DFT results

compound & space group & functional & result & experiment \\
\hline
KNbO$_2$ & #194 & GGA-PBE & calculated density 5.27 g/cm^3; energy above the convex hull of competing phases 62 meV/atom; cohesive energy E$_c$ 5.60 eV/atom & - \\
KSiB$_6$P & #160 & r2SCAN+rVV10 & calculated density 2.35 g/cm^3; energy above the convex hull of competing phases 198 meV/atom; cohesive energy E$_c$ 5.32 eV/atom & - \\
NiMnF$_4$ & #109 & r²SCAN & calculated density 4.38 g/cm^3; cohesive energy E$_c$ 4.47 eV/atom & - \\
KTaO3 & Fd-3m & r²SCAN & calculated density 6.02 g/cm^3; energy above the convex hull of competing phases 47 meV/atom; cohesive energy E$_c$ 6.35 eV/atom & KTaO3 (perovskite type, Pm-3m): density 7.013 g/cm³ (X-ray cell volume) \\
TiPdP$_8$ & #163 & r²SCAN & calculated density 4.18 g/cm^3; cohesive energy E$_c$ 3.98 eV/atom; density of states at the Fermi level 0.275 per eV per atom & - \\
AgAlS$_2$ & #156 & r2SCAN+rVV10 & calculated density 4.56 g/cm^3; energy above the convex hull of competing phases 53 meV/atom; cohesive energy E$_c$ 4.11 eV/atom & AgAlS2 (chalcopyrite, I-42d): density 3.94 g/cm³ \\
SrLu$_2$O$_4$ & #63 & r²SCAN & calculated density 8.39 g/cm^3; energy above the convex hull of competing phases 33 meV/atom; cohesive energy E$_c$ 6.68 eV/atom & - \\
LiBaSb & #62 & r²SCAN & calculated density 4.75 g/cm^3; energy above the convex hull of competing phases 10 meV/atom; cohesive energy E$_c$ 3.19 eV/atom & - \\
MoCl4 & P-1 & r2SCAN+U+rVV10 & calculated density 3.21 g/cm^3; energy above the convex hull of competing phases 35 meV/atom & MoCl4 (phase not stated): density 3.2 g/cm³ \\
ScTi$_2$AlGe & #139 & GGA-PBE & calculated density 4.51 g/cm^3; cohesive energy E$_c$ 4.96 eV/atom; density of states at the Fermi level 0.69 per eV per atom & - \\
CsAgF$_2$ & #140 & r²SCAN & calculated density 5.32 g/cm^3; energy above the convex hull of competing phases 36 meV/atom; cohesive energy E$_c$ 3.33 eV/atom & - \\
K$_2$RhTe$_2$ & #71 & r2SCAN+rVV10 & calculated density 4.57 g/cm^3; energy above the convex hull of competing phases 122 meV/atom; cohesive energy E$_c$ 3.29 eV/atom; density of states at the Fermi level 0.24 per eV per atom & - \\
Fe$_4$NiAl$_8$ & #121 & r²SCAN & calculated density 4.87 g/cm^3; energy above the convex hull of competing phases 79 meV/atom; cohesive energy E$_c$ 4.25 eV/atom; density of states at the Fermi level 0.34 per eV per atom & - \\
Fe$_2$MoO$_4$ & #88 & r2SCAN+U & calculated density 5.55 g/cm^3; energy above the convex hull of competing phases 126 meV/atom & - \\
rhombohedral BiI$_3$ & - & r2SCAN+rVV10 & calculated density 5.70 g/cm^3; energy above the convex hull of competing phases -146 meV/atom; cohesive energy E$_c$ 2.24 eV/atom & density 5.778 g/cm³ (hexagonal, 288 K), cohesive energy 1.62 eV per atom (heats of formation) \\
TaV$_6$Ge$_6$ & #191 & r²SCAN & calculated density 7.98 g/cm^3; energy above the convex hull of competing phases 9 meV/atom; cohesive energy E$_c$ 4.91 eV/atom; density of states at the Fermi level 0.57 per eV per atom & - \\
CsNaCo$_4$As$_4$ & #38 & r²SCAN & calculated density 5.84 g/cm^3; energy above the convex hull of competing phases 10 meV/atom; cohesive energy E$_c$ 3.54 eV/atom; density of states at the Fermi level 0.35 per eV per atom & - \\
Ti2VS4 & C2/m & r2SCAN+D4 & calculated density 3.87 g/cm^3; energy above the convex hull of competing phases -16 meV/atom; density of states at the Fermi level 0.30 per eV per atom & - \\
TaVO$_4$ & #18 & r2SCAN+rVV10 & calculated density 7.54 g/cm^3; cohesive energy E$_c$ 7.07 eV/atom & - \\
CdSeO$_4$ & #63 & r2SCAN+rVV10 & calculated density 5.07 g/cm^3; energy above the convex hull of competing phases -30 meV/atom; cohesive energy E$_c$ 3.60 eV/atom & - \\
zinc-blende CuBr & - & rev-vdW-DF2 & calculated density 5.21 g/cm^3; energy above the convex hull of competing phases 49 meV/atom & density 5.06 g/cm³ (sphalerite) \\
ZrNbP & #62 & GGA-PBE & calculated density 6.95 g/cm^3; energy above the convex hull of competing phases -103 meV/atom; cohesive energy E$_c$ 6.67 eV/atom; density of states at the Fermi level 0.50 per eV per atom & - \\
KNaZnO$_2$ & #15 & r²SCAN & calculated density 3.55 g/cm^3; energy above the convex hull of competing phases -13 meV/atom; cohesive energy E$_c$ 3.34 eV/atom & - \\
Fe9NbO16 & Pc & r2SCAN+U & calculated density 5.22 g/cm^3; energy above the convex hull of competing phases 54 meV/atom & - \\